Calculated properties

Task: estimate the DFT-PBEsol result for the band of the symmetric C-H stretch of CH3 bonded to Si (3 modes per cell) at the reacting site before the step O-SiMe3* + [AlMe2(OiPr)]2 → O-Al2Me3(OiPr)2* + SiMe4 (earlier: SiMe3(NMe2) binds at O-H and loses NMe2 as HNMe2) on (101) surface of α-cristobalite SiO2 with 4.9 Q³ silanols/nm² (supercell cross-section 1.6 nm²).
Answer: average length of the bonds undergoing the stretching vibration 1.104 angstrom